First-principles data

The (100) facet of indium aluminum antimonide (InAl₂Sb₃) in I-4m2, no. 119 (film 6.7 angstroms in thickness) was studied in DFT-r2SCAN, where its conduction band minimum below the vacuum level equals 4.70 eV.
Experimentally, ZrO2 (phase not stated) has an electron affinity of 2.4 eV. Within r²SCAN+rVV10, the (010) surface of monoclinic ZrO2 in P21/c (7.8 Å film) is found to have a conduction band minimum below the vacuum level of 1.35 eV.
Within PBE+D3(BJ), a sheet of BiSbSe₂I₂ in P2₁/m, no. 11 (2 ML) is found to have a conduction band minimum below the vacuum level of 4.29 eV.
As measured, CuGaSe2 (I-42d) has an electron affinity of 4 eV. the chalcopyrite CuGaSe₂(110) surface in I-42d, no. 122 (film 5.9 angstroms in thickness) was studied in DFT-PBE, where its conduction band minimum below the vacuum level equals 4.58 eV.
the ordered Ga₀.₂Al₀.₈Sb(100) surface in Imm2, no. 44 (film 8.7 angstroms in thickness) was studied in DFT-PBE, where its conduction band minimum below the vacuum level equals 3.90 eV.
In experiments on Si3N4 (amorphous), the electron affinity is 2.1 eV. Within WC, the β-Si₃N₄(0001) surface in P6₃/m, no. 176 (film 7.3 angstroms in thickness) is found to have a conduction band minimum below the vacuum level of 4.00 eV.
A sheet of MoSeTe in P-3m1, no. 164 (3 ML) was studied in HSE06@PBE (remark: doubtful), where its conduction band minimum below the vacuum level equals 3.36 eV.
the SrCaSbI(110) surface in P4/mmm, no. 123 (film 9.9 angstroms in thickness) was studied in DFT-PBEsol, where its conduction band minimum below the vacuum level equals 3.14 eV.
the SiCO₄(110) surface in C222₁, no. 20 (film 9.0 angstroms in thickness) was studied in RPBE, where its conduction band minimum below the vacuum level equals 3.54 eV.
the Hf₂N₂S(11-20) surface in P6₃/mmc, no. 194 (film 5.4 angstroms in thickness) was studied in DFT-PBE, where its conduction band minimum below the vacuum level equals 4.88 eV.
the InBPSb(11-20) surface in P3m1, no. 156 (film 3.9 angstroms in thickness) was studied in DFT-PBEsol, where its conduction band minimum below the vacuum level equals 4.32 eV.
the ordered Ga₀.₅Al₀.₅Sb₀.₅As₀.₅(11-20) surface in R3m, no. 160 (film 8.3 angstroms in thickness) was studied in HSEsol, where its conduction band minimum below the vacuum level equals 3.90 eV.